NaCaSb (P4/nmm), type: half-Heusler by the RPA on a second structure type (on r2SCAN's orbitals) => ΔE_RPA (half-Heusler) -6 meV per atom, absolute value of the energy difference ΔE with respect to the half-Heusler (C1_b) polymorph in the random-phase approximation 6 meV per atom